First-principles data

PBEsol predicts that a (101) film of Pt4Ag (about 10 Å thick ({531} on the underlying cubic axes), with Rh for the outermost Pt) has an E$_{vac}$ − E$_F$ of 4.90 eV.

PBEsol gives Au$_2$Ag$_3$Zn$_6$ (100) in C2/m (slab thickness = 6.2 Å) an E$_{vac}$ − E$_F$ of 4.41 eV.

r²SCAN gives SrZn$_3$ (100) in C2/m (slab thickness = 15.2 Å) an E$_{vac}$ − E$_F$ of 2.93 eV.

r²SCAN predicts that the (11$\bar{2}$0) surface plane of cobalt aluminide (CoAl) in P3m1 (slab thickness = 5.3 Å) has an E$_{vac}$ − E$_F$ of 4.29 eV.

PBEsol gives a (11-20) film of LaAuCu2 (about 9 Å thick (on the ordered crystal's own axes), with Pt for the outermost Au) an E$_{vac}$ − E$_F$ of 3.69 eV.

r2SCAN+SOC gives YPd$_3$Au$_4$ (100) in Immm (slab thickness = 5.9 Å) an E$_{vac}$ − E$_F$ of 4.62 eV.

r2SCAN+SOC predicts that the (100) surface of Zr2TiGe2 in P4/mbm (10.4 Å film) has an E$_{vac}$ − E$_F$ of 3.52 eV.

PBEsol gives VMo$_6$ (0001) in R$\bar{3}$m (slab thickness = 18.8 Å) an E$_{vac}$ − E$_F$ of 4.11 eV.

PBEsol gives SrNi$_4$Ga$_2$ (101) in I4/mcm (slab thickness = 5.2 Å) an E$_{vac}$ − E$_F$ of 3.31 eV.

r2SCAN+D3(BJ)+SOC gives the (110) surface of Pd4AuSn in C2/m (3.6 Å film) an E$_{vac}$ − E$_F$ of 4.59 eV.

optB88-vdW predicts that a sheet of CuBi has an E$_{vac}$ − E$_F$ of 3.89 eV.

WC gives the (010) surface of Zr2TiN2 in C2/m (4.6 Å film) an E$_{vac}$ − E$_F$ of 2.61 eV.